DFT results

At the r2SCAN+rVV10 level, tetragonal Cu₂ZnGeTe₄ (I-4, no. 82) shows an incompressibility of 57 GPa.

At the DFT (r2SCAN) level, Ni3CdN (Pm-3m) shows an incompressibility of 203 GPa.

According to DFT (r2SCAN), orthorhombic YMgB₄ (Cmmm, no. 65) has an incompressibility of 161 GPa.

At the DFT (r2SCAN) level, Ti2W5Ru (P4/mmm) shows an incompressibility of 262 GPa.